| compound | symmetry | method | highest Γ-point phonon frequency of the simulation cell [cm⁻¹] |
|---|---|---|---|
| KNaZrCl6 | I-4 | r2SCAN meta-GGA | 327.4 |
| Li4Sr3Sn2N6 | C2/m | SevenNet-0 (machine-learned potential) | 637.3 |